{"compound": "silver-containing Σ = 3 (112)[1-10] symmetrical tilt boundary in face-centred cubic Rh", "system": "on Rh sites, solute coverage 2.83 atoms/nm²", "method": "r²SCAN", "shortest silver-rhodium distance [Å]": 2.68, "Q_Bader of solute Ag [e]": 0.10, "dilation normal to the GB plane relative to the clean GB [Å]": 0.06}